Computed values

MoAl12 [Im-3], niobium replacing aluminum, sublattice concentration 1/48 by r2SCAN+SOC -> substitution energy 0.45 eV
Rb2FeH4 [I4/mmm] by PBEsol -> density of states within about 0.4 eV of the Fermi level 0.761 states/eV per atom, spin polarisation near the Fermi level -97.05 %, largest spin moment on one atom 1.936 μB
PbS2 (lead disulfide), (010) surface slab, roughly 10 angstroms thick by HSE06 -> theoretical smallest direct gap 1.320 eV
Sc3Ru2Ni [P4/mmm], neutral Sc-on-Ru antisite, 24-atom cell by v2-sregTM (remark: doubtful) -> density of states within about 0.4 eV of the Fermi level 0.501 states/eV per atom